Al4La3Pd2 in C2/m / r²SCAN / La 5d contribution to N(EF) in states per eV per La atom 0.95 / La 4f contribution to N(EF) in states per eV per La atom 0.093 / Pd 4d contribution to N(EF) in states per eV per Pd atom 0.24 / Al 3p contribution to N(EF) in states per eV per Al atom 0.54